- niobium dioxyfluoride (space group Pmma): r²SCAN, of the electrons alone refraction index 2.104, birefringence Δn 0.513